formula & space group & system & functional & remark & result \\
\hline
CoAl2SO8 & Cmmm & +1.6% biaxial strain in the (001) plane, other dimensions held & r2SCAN & doubtful: two programs disagree under PBEsol & strain energy per atom 5.983 meV atom⁻¹ \\
Se4 Ti3 & C2/m, no. 12 & strained +2.4% in shear between [010] and [001] & PET-OMat-S (machine-learned potential) & - & strain energy per atom 1.448 meV atom⁻¹; stress in shear 0.952 GPa \\
Al1 Cd4 Ga1 Pd2 & P$\bar{6}$m2, no. 187 & (0001) biaxial strain, ε = -2.4% & r2SCAN-L & doubtful & strain energy per atom 14.47 meV atom⁻¹ \\
Hf2SnS4Se2 & P3m1 & +1.5% biaxial strain in the (0001) plane & SevenNet-l3i5+D3(BJ) (machine-learned potential) & - & strain energy per atom 4.534 meV atom⁻¹; average in-plane stress (tensile positive) 2.062 GPa \\
Cd2 Hg2 Se5 Zn1 & I$\bar{4}$m2, no. 119 & +2% [001] uniaxial strain & N12 & - & strain energy per atom 0.908 meV atom⁻¹; uniaxial stress (tension positive) 0.608 GPa \\
Sb2 Se2 Te1 & R$\bar{3}$m, no. 166 & -2% [11$\bar{2}$0] uniaxial strain & MACE-MPA-0+D3(BJ) (machine-learned potential) & - & strain energy per atom 1.370 meV atom⁻¹; uniaxial stress (tension positive) -0.789 GPa \\
Hf4 Ir4 Mo3 W1 Zr4 & P$\bar{4}$3m, no. 215 & (001) biaxial strain, ε = -1.5% & PET-MAD-S 1.6 (machine-learned potential) & - & strain energy per atom 8.215 meV atom⁻¹; average in-plane stress (tensile positive) -5.145 GPa \\
Ge12 Pb1 Sn3 & P3m1, no. 156 & +1% strain along [11$\bar{2}$0], no Poisson relaxation & PET-OMat-S (machine-learned potential) & - & strain energy per atom 0.647 meV atom⁻¹; uniaxial stress (tension positive) 0.795 GPa \\
MgHg3Se4 & Pc & -1% uniaxial strain along [001] & PBEsol & - & strain energy per atom 0.319 meV atom⁻¹; uniaxial stress (tension positive) -0.366 GPa \\
Cu1 La2 Ni4 Si3 & P$\bar{4}$m2, no. 115 & biaxially strained by -1.5% in the (110) plane, cell otherwise fixed & SevenNet-0 (machine-learned potential) & - & strain energy per atom 5.830 meV atom⁻¹; average in-plane stress (tensile positive) -3.985 GPa \\
Ge1 S4 Sb2 & R3m, no. 160 & biaxially strained by +1.6% in the (0001) plane, cell otherwise fixed & rev-vdW-DF2 & - & strain energy per atom 3.984 meV atom⁻¹; average in-plane stress (tensile positive) 1.818 GPa \\
Cs2 H2 Te1 & C2/c, no. 15 & biaxially strained by +2% in the (010) plane, cell otherwise fixed & MS-PBEl & - & strain energy per atom 1.630 meV atom⁻¹; average in-plane stress (tensile positive) 0.378 GPa \\
Ca5 S4 Se1 & C2/m, no. 12 & strained +0.75% in shear between [001] and [010] & PET-OMat-S (machine-learned potential) & - & strain energy per atom 0.173 meV atom⁻¹; stress in shear 0.310 GPa \\
velikite (Cu$_{2}$HgSnS$_{4}$) & - & biaxially strained by -3% in the (001) plane, cell otherwise fixed & PBEsol+D3(BJ) & - & strain energy per atom 21.14 meV atom⁻¹; average in-plane stress (tensile positive) -5.886 GPa \\
Nb7 Sn1 & I4/mmm, no. 139 & (110) biaxial strain, ε = +1.2% & GFN1-xTB (tight binding) & - & strain energy per atom 1.662 meV atom⁻¹; average in-plane stress (tensile positive) 1.093 GPa \\
Mn3 Ta5 & P4/mmm, no. 123 & +1.5% [001] uniaxial strain & MACE-MPA-0 (machine-learned potential) & - & strain energy per atom 2.945 meV atom⁻¹; uniaxial stress (tension positive) 4.009 GPa \\
NbVRu3Si2 & R3m & +1% biaxial strain in the (0001) plane & r2SCAN & - & strain energy per atom 3.792 meV atom⁻¹; average in-plane stress (tensile positive) 4.218 GPa \\
Au1 In4 Pd5 & P4/mmm, no. 123 & biaxially strained by +3% in the (100) plane, cell otherwise fixed & MACE-MPA-0 (machine-learned potential) & - & strain energy per atom 20.35 meV atom⁻¹; average in-plane stress (tensile positive) 5.688 GPa \\
Al3 Ba2 In5 & P$\bar{4}$m2, no. 115 & (001) biaxial strain, ε = +0.75% & PBEsol & - & strain energy per atom 0.750 meV atom⁻¹; average in-plane stress (tensile positive) 0.591 GPa \\
Hf1 Pb1 S3 & R3c, no. 161 & biaxially strained by -2.4% in the (0001) plane, cell otherwise fixed & PBEsol & doubtful: two programs disagree under PBEsol & strain energy per atom 18.62 meV atom⁻¹ \\
famatinite-type Cu$_{3}$AsSe$_{4}$ & - & strained +3.6% in shear between [100] and [001] & MACE-MPA-0 (machine-learned potential) & - & strain energy per atom 1.788 meV atom⁻¹; stress in shear 0.712 GPa \\
Mg7 S2 Se2 Te3 & R3m, no. 160 & (11$\bar{2}$0) biaxial strain, ε = -0.75% & PET-OMAD-S (machine-learned potential) & - & strain energy per atom 0.627 meV atom⁻¹; average in-plane stress (tensile positive) -0.489 GPa \\
Ca1 F6 Re1 & R$\bar{3}$, no. 148 & -2.4% [0001] uniaxial strain & SevenNet-0 (machine-learned potential) & doubtful & strain energy per atom 0.652 meV atom⁻¹; uniaxial stress (tension positive) -0.438 GPa \\
As1 Ru1 Se1 & P2$_{1}$, no. 4 & biaxially strained by +3% in the (001) plane, cell otherwise fixed & r2SCAN & - & strain energy per atom 33.77 meV atom⁻¹; average in-plane stress (tensile positive) 9.544 GPa \\
Ac1 Bi1 Cd2 O6 & R3, no. 146 & (0001) biaxial strain, ε = -3.6% & PBEsol & - & strain energy per atom 26.28 meV atom⁻¹; average in-plane stress (tensile positive) -7.608 GPa \\
In1 Sb2 Sn1 & P4/mmm, no. 123 & biaxially strained by -3% in the (001) plane, cell otherwise fixed & PBEsol+D3(BJ)-ATM+SOC & doubtful & strain energy per atom 30.96 meV atom⁻¹ \\
Co2 Si3 Ti3 & Cmcm, no. 63 & +2.4% [010] uniaxial strain & PET-OMat-S (machine-learned potential) & - & strain energy per atom 3.889 meV atom⁻¹; uniaxial stress (tension positive) 3.765 GPa \\
Hf1 N4 Zr3 & C2/m, no. 12 & +0.75% [100] uniaxial strain & SevenNet-l3i5 (machine-learned potential) & - & strain energy per atom 0.539 meV atom⁻¹; uniaxial stress (tension positive) 1.899 GPa \\
N2 W1 Zr1 & P$\bar{6}$, no. 174 & (0001) biaxial strain, ε = -3% & r2SCAN & doubtful & strain energy per atom 42.66 meV atom⁻¹ \\
InTe-I & - & (100) biaxial strain, ε = -0.8% & BEEF-vdW & - & strain energy per atom 0.572 meV atom⁻¹; average in-plane stress (tensile positive) -0.321 GPa \\
Mo1 Ta1 W5 & Fmm2, no. 42 & (001) biaxial strain, ε = -3% & MACE-MPA-0 (machine-learned potential) & - & strain energy per atom 53.57 meV atom⁻¹; average in-plane stress (tensile positive) -18.50 GPa \\
Fe2 Mo1 Pt3 & P4/mmm, no. 123 & (001) biaxial strain, ε = -2.4% & MACE-MPA-0 (machine-learned potential) & - & strain energy per atom 22.66 meV atom⁻¹; average in-plane stress (tensile positive) -10.97 GPa \\